Calculated properties

| Formula | Space group | Functional | Result |
|---|---|---|---|
| trigonal Ag2FeF8 (silver iron fluoride) | P-3m1 | r2SCAN+U | resistivity–mean free path product along the worst axis 854 ×10⁻¹⁶ Ω m² |
| Mg5Zn4Ga | P4/mmm | r2SCAN meta-GGA | resistivity–mean free path product along the worst axis 10.0 ×10⁻¹⁶ Ω m² |
| Sr3ScSb3 | P21/c | r2SCAN+rVV10 | electron density-of-states effective mass 6.1 m_e; effective density of states at the conduction band edge at 300 K 3.8e+20 cm⁻³; ΔE to next CB 0.00 eV; m_h 1.3 m_e; valence-band density-of-states effective mass 2.2 m_e; VB effective density of states at 300 K 8.2e+19 cm⁻³ |
| rhombohedral Na7PaS6 (sodium protactinium sulfide) | R3 | r2SCAN shifted to the HSE06 gap | energy at which direct absorption first reaches 1 per micrometre 3.61 eV; calculated onset–gap separation (E_onset − E_gap) 0.26 eV; energy at which direct absorption first reaches 10 per micrometre 3.66 eV; α_direct at λ = 589 nm 0.00 per μm; ideal solar cell efficiency for a 0.5 μm thick absorber with direct absorption only 1.1 % |
| trigonal KTlCaCl6 (potassium thallium calcium chloride) | P-31c | r2SCAN+rVV10 | occupied Cl 3p band centre relative to the VBM -0.84 eV |
| ZrCl4 | Pca21 | r2SCAN+rVV10 | elastic stiffness constant C44 5.8 GPa; elastic stiffness constant C55 4.7 GPa; elastic stiffness constant C66 11.5 GPa |
| tetragonal Sr2Ag3Al4Si (strontium silver aluminum silicide) | P-4m2 | r2SCAN meta-GGA | V_zz at the Sr nucleus 2.93 ×10²¹ V/m²; η_Q(Sr) 0.83; absolute value of eQV_zz/h at the strontium nucleus 21.6 MHz; highest Sr NQR frequency 3.39 MHz; V_zz at the Si nucleus -3.15 ×10²¹ V/m²; η_Q(Si) 0.00 |
| GdAsO | Imm2 | r2SCAN meta-GGA | formation energy per atom -2.5 eV per atom |
| orthorhombic Au8In2Ga intermetallic | Immm | r2SCAN meta-GGA | first-neighbor distance r(Au–Ga) 2.54 Å; first-neighbor distance r(Au–In) 2.82 Å; d_NN(Au–Au) 2.86 Å |
| tetragonal V6MnFe intermetallic | I4/mmm | r2SCAN meta-GGA | first-neighbor distance r(V–Fe) 2.54 Å; first-neighbor distance r(V–Mn) 2.54 Å; d_NN(V–V) 2.56 Å |
| SrPtO3 | Cmcm | r2SCAN meta-GGA | shear modulus μ 77.0 GPa; elastic modulus (E) 200 GPa; Poisson's coefficient ν 0.30; crystallographic density D_x 8.82 g cm⁻³; bulk modulus (K) 161 GPa; A^U 0.58 |
| cubic YCu6O8 (yttrium copper oxide) | Fm-3m | r2SCAN meta-GGA | Y 4d partial density of states at the Fermi level per eV per Y atom 0.005; Cu 3d partial density of states at the Fermi level per eV per Cu atom 0.094; O 2p partial density of states at the Fermi level per eV per O atom 0.080 |